DFT results

Q: What does rev-vdW-DF2//r2SCAN+rVV10 give for a neutral C atom on P's site in clean InP(111)A-2×2 (1.80 nm² cell) (remark: r2SCAN+rVV10 missed its lab check; a carrier lies partly on the slab's underside; its electronic state is in doubt)?
A: The sixth-to-second-layer segregation energy for the fourfold site, negative if favorable is 0.13 eV.

Task: estimate the r2SCAN+rVV10 result for a neutral Se atom on As's site in clean GaAs (111)A substrate with the (2×2) surface structure (1.66 nm² surface cell) (remark: this method missed its lab check; includes a rearrangement of the surface; may include the trapping of the dopant's carrier).
Answer: sixth-to-second-layer segregation energy for the fourfold site, negative if favorable -0.18 eV